Crystal & Symmetry & Functional & Remark & Result & measured \\
\hline
sudburyite (palladium antimonide) & - & PBEsol & - & ρ 9.40 g/cc; signed distance to the hull of all other phases (positive above) -33 meV atom⁻¹; density of states at the Fermi energy 0.43 per eV per atom & density 9.41 g/cm³ (sudburyite, calculated from X-ray cell) \\
K3HoSi2O7 & P63/mcm & PBE0 & 4f levels left out & computed VBM–CBM gap 6.08 eV & - \\